Rb2FeP2O6 (C2/m) by r2SCAN+U shifted to the HSE06 gap => refractive index at long wavelengths 1.74, electronic permittivity 3.01, refractive index at 589 nm 1.76, birefringence at long wavelengths 0.012, birefringence at 589 nm 0.011, Abbe number 49
orthorhombic PtTe2 (Pnma) by r2SCAN+rVV10 => states at Fermi level with spin-orbit coupling 0.40 per eV per atom
dolomite-type SrSn(BO3)2 by r²SCAN => bulk over shear modulus 2.24, longitudinal sound speed 6.46 km/s, transverse sound speed 3.42 km/s, mean sound speed 3.82 km/s, Debye temperature 498 K, minimum lattice thermal conductivity 1.4 W/(m K)
tetragonal CaCuGa2Al (I-4m2) by r²SCAN => mean Bader charge (Ca) 1.38 e, mean Bader charge (Cu) -0.43 e, mean Bader charge (Ga) -1.16 e, mean Bader charge (Al) 1.36 e
triclinic ZnGa5Al2 (P-1) by r²SCAN => mean Bader charge (Zn) -0.03 e, mean Bader charge (Ga) -0.27 e, mean Bader charge (Al) 0.69 e
trigonal Zr2Pd4In3 (P-3m1) by r²SCAN => interband ε2 (3 eV) 16, interband ε2 (5 eV) 9.6
cubic IrBe5 (F-43m) by r²SCAN => formation energy -0.43 eV per atom
La5Rh2Pt2 (Cmce) by r²SCAN => electrons per atom (filled shells, La 5d) 2.1, band centre from the Fermi level (filled shells, La 5d) -2.42 eV, electrons per atom (filled shells, La 4f) 0.2, band centre from the Fermi level (filled shells, La 4f) -2.19 eV, electrons per atom (filled shells, Rh 4d) 8.4, band centre from the Fermi level (filled shells, Rh 4d) -2.41 eV
orthorhombic SBr4 (Ama2) by HSE06 => computed band gap 2.64 eV
trigonal KGaZrBr6 (P-31c) by r2SCAN+rVV10 => hole mass (in the ab plane) 7.0 m_e, hole mass (along c) 18 m_e
CaYPt2Ga2 (P-3m1) by r²SCAN => mean Bader charge (Ca) 1.44 e, mean Bader charge (Y) 1.79 e, mean Bader charge (Pt) -1.67 e, mean Bader charge (Ga) 0.06 e
rhombohedral CsCo2SbBr8 (R-3) by r2SCAN+U+rVV10 => electrons per atom (filled shells, Sb 5p) 2.1, electrons per atom (filled shells, Br 4p) 5.5, band centre from the valence band top (filled shells, Br 4p) -1.90 eV
Ni2RuIr (I-4m2), 99Ru Mössbauer spectrum by r²SCAN => isomer shift against Ru metal (Ru) -0.05 mm/s, quadrupole coupling (Ru) -0.02 mm/s, field gradient Vzz (Ru) -0.20 ×10²¹ V/m², field gradient's asymmetry (Ru) 0.00
monoclinic LiCoF4 (P2_1/c) by r2SCAN+U => mean Bader basin volume (Li) 3.0 Å³, mean Bader basin volume (Co) 7.2 Å³, mean Bader basin volume (F) 13.4 Å³
rhombohedral K2MnHf3S8 (R3m) by r2SCAN+rVV10 => sizes of spin moments (with spin-orbit coupling, Mn) 4.32 μB
tetragonal SrYGa2 (P4/mmm) by r²SCAN => width of hyperbolic range 0.00 eV, mean interband ε2 from 800 to 2500 nm 22
La4MgTi3O12 (P-1) by r2SCAN+U => Curie temperature 22 K, mean field temperature 40 K, Curie Weiss temperature 40 K, magnon bandwidth 45 meV, spin wave stiffness 50 meV Å², exchange stiffness 0.16 pJ/m
hexagonal SrPd3AuIn (P-6m2) by r²SCAN => mean Bader basin volume (Sr) 19.3 Å³, mean Bader basin volume (Pd) 21.0 Å³, mean Bader basin volume (Au) 21.9 Å³, mean Bader basin volume (In) 18.3 Å³
orthorhombic SmV2O6(IO3) (Pbcm) by r²SCAN => distance to the next valence band 0.00 eV
trigonal CsMgMoCl6 (P312) by r2SCAN+U+rVV10 => effective density of valence states at 300 K 4.9e+20 per cm³, distance to the next valence band of its spin 0.04 eV, distance to the valence top of the other spin 1.01 eV
rhombohedral YInS2 (R3m) by r2SCAN+rVV10 shifted to the HSE06 gap => refractive index at long wavelengths 2.77, electronic permittivity 7.70, refractive index at 589 nm 3.16, birefringence at long wavelengths 0.125, birefringence at 589 nm 0.155, onset of direct absorption at 1 per μm 2.53 eV
hexagonal CaAgBi (P-62m) by r2SCAN+rVV10 => wavelength (dip in reflectance) 430 nm, reflectance (dip in reflectance) 49 %
tetragonal Ca2Pd4CuGa3 (P-4m2) by r²SCAN => permittivity at 633 nm (ε1) -12, permittivity at 633 nm (ε2) 13
Sr2MgZnBi4 (I-4m2) by r2SCAN+rVV10 => width of hyperbolic range 1.19 eV, mean interband ε2 from 800 to 2500 nm 5.2
rhombohedral Ti3Nb3Si2 (R32) by r²SCAN => bulk modulus 160 GPa
rhombohedral ZrP2Se6 (R3) by r2SCAN+rVV10 => shear modulus 12.5 GPa, Young's modulus 30.4 GPa, Poisson ratio 0.21, density 4.26 g/cm³, hydrostatic bulk modulus 16.0 GPa, universal anisotropy index 1.5
umangite (Cu3Se2) by r²SCAN => absorption of a small sphere in water (400 to 700 nm) 10 μm²/μm³, absorption of a small sphere in water (700 to 1350 nm) 13 μm²/μm³
tetragonal BaPt4Si4 (I4/m) by r²SCAN => states at the Fermi level per eV per atom of its element (Ba 5d) 0.63, states at the Fermi level per eV per atom of its element (Pt 5d) 0.095, states at the Fermi level per eV per atom of its element (Si 3p) 0.15
monoclinic RbNiVS3 (P2_1/m) by r²SCAN => formation energy -1.06 eV per atom
Cs3Fe2F9 (P63/mmc) by r2SCAN+U => bulk modulus 25 GPa
CsCl-type OsAl by r²SCAN => states at the Fermi level 0.62 per eV per atom
cubic Ru2HfSi (Fm-3m) by r2SCAN+SOC => r2SCAN gap with the coupling 0.29 eV